Computed values

harmonic transition-state theory on rev-vdW-DF2 predicts that the transfer of the cyclo[CCHCHCHCHCH] ligand from Ru(cyclo[CCHCHCHCHCH])(chd)* to the Ru(101̄1) surface, leaving Ru(chd)* (chd: 1,3-cyclohexadiene) (remark: this method missed its lab check on barriers) has a log10(k_f/s⁻¹) at 200 °C of 6.4, a log10(k_f/s⁻¹) at 300 °C of 7.6, a log10(k_f/s⁻¹) at 400 °C of 8.4 and a log10 of the backward rate constant in site⁻¹ s⁻¹ at 300 °C and unit coverages of 5.6. harmonic transition-state theory on rev-vdW-DF2 predicts that the elementary step N₂* → 2N* on Mo(110) in the presence of 12.5 NH* per nm² (1.12 nm² cell) (remark: this method missed its lab check on clean surfaces' barriers; the layer rearranges into a higher form than its reference, and a lower one may exist) has a log10(k_f/s⁻¹) at 200 °C of 0.9, a log10(k_f/s⁻¹) at 300 °C of 2.9, a log10(k_f/s⁻¹) at 400 °C of 4.2, a log10 of the backward rate constant in site⁻¹ s⁻¹ at 300 °C and unit coverages of -12.2 and a base-10 logarithm of the reaction probability per incident gas molecule at 300 °C, if not blocked by the layer of -8.1.